DFT results

Calculations on a freestanding (101̄0) thin film (t = 0.48 nm) of Re in No. 194 (thickness 4 atomic layers, two Re-terminated surfaces, each cut 0.80 Å above the underlying layer, T = 300 K, I ∥ [12̄10]) with RPBE on rescaled r2SCAN geometries (remark: not checked against measurements) yield a ballistic electrical conductance per unit width with a rigid -0.2 eV shift of the Fermi level of 9.12 G₀/nm, a ballistic electrical conductance per unit width with a rigid -0.1 eV shift of the Fermi level of 9.21 G₀/nm, a ballistic electrical conductance per unit width with a rigid +0.1 eV shift of the Fermi level of 9.02 G₀/nm and a ballistic electrical conductance per unit width with a rigid +0.2 eV shift of the Fermi level of 8.68 G₀/nm. Calculations on a pair made of an As dopant on a N site and a B dopant on a Ga site in GaN (charge +1, spin 1/2, about Cs symmetry, nucleus: As with 1 B at 2.22 Å and 3 Ga at 2.30 to 2.31 Å, part of the defect and with the most spin) with DFT-HSE06 (remark: the isotropic part lacks core polarization; in a test radical the isotropic part was over 25% off the all-electron value) yield a ⁷⁵As isotropic hyperfine coupling constant a_iso of 124 MHz and a ⁷⁵As anisotropic hyperfine constant b (A∥ = a + 2b) of 167 MHz. Calculations on CCHCH2CHCCHCO adsorbed on Pt(111) with r2SCAN+rVV10//rev-vdW-DF2 (remark: the same calculation in rev-vdW-DF2 missed its lab check) yield a formation energy referenced to gas-phase CH₄, H₂O and H₂ of 7.37 eV. Calculations on an O atom (bonded to 2 Ga and 1 Zn; 2.68 Å from the defect) at interstitial H (charge -1; as a hydroxyl; nearest metals Zn at 2.4 Å, Ga at 2.4 Å, Zn at 2.4 Å, Zn at 2.6 Å and Ga at 3.2 Å) in amorphous Ga-Zn mixed oxide with a molar Ga-to-Zn ratio of 1:1 with HSE06 on r2SCAN geometries (remark: such values missed their lab check; a learned potential made the glass; metals trap two of the electrons; includes a lasting rearrangement of the glass) yield a C_Q (e²qQ/h) of ¹⁷O of 5.28 MHz.